r2SCAN meta-GGA gives PbSnAg2Br6 (space group Cm, #8) an E_form of -0.8 eV atom⁻¹.